## cubic Ba$_{2}$ZrTiO$_{6}$ (space group Fm-3m, No. 225)
rigid-ion Morse (force field) results
remark: doubtful: the cell and its end members may not have kept one structure
energy of mixing from BaZrO3 and BaTiO3 in the Pm-3m structure: -9.633 meV/atom